Calculated properties

Formula & Space group & Case & Method & Result \\
\hline
Zn3MoN4 & I-42m & - & r²SCAN+rVV10 & density 6.05 g/cm³; energy above competing phases 13 meV/atom; cohesive energy 4.16 eV/atom \\
Ba2Pt3Zn14 & R3m & no spin & r2SCAN & density 9.09 g/cm³; cohesive energy 2.55 eV/atom; states at Fermi level 0.38 per eV per atom \\